Calculations on monoclinic C5 Ni3 Sr4 [C2/m] (no spin) with DFT (r2SCAN) yield a ΔH_f of -0.19 eV/atom.
With DFT (r2SCAN), we obtain for Ti2GeWN6 [P21/c] a ΔH_f of -0.97 eV/atom.
Experiment gives GeSe (Pnma) a formation enthalpy of -50.3 kJ/mol (298.15 K). Calculations on orthorhombic GeSe with optB86b-vdW yield a ΔH_f of -0.25 eV/atom.
Calculations on La5CoGa2 [Pbam] with DFT (r2SCAN) yield a ΔH_f of -0.37 eV/atom.
Calculations on tetragonal Co2 Cr1 Nb1 [P4/mmm] with DFT (r2SCAN) yield a ΔH_f of -0.01 eV/atom.
With DFT (r2SCAN), we obtain for orthorhombic Be2 C1 N2 O1 [Pmc21] a ΔH_f of -1.36 eV/atom.
Calculations on triclinic La1 O6 Ti1 V1 [P-1] (no spin) with DFT (r2SCAN) yield a ΔH_f of -3.20 eV/atom.
With r2SCAN+U, we obtain for tetragonal Cr1 O4 Ti1 [I41/a] a ΔH_f of -2.64 eV/atom.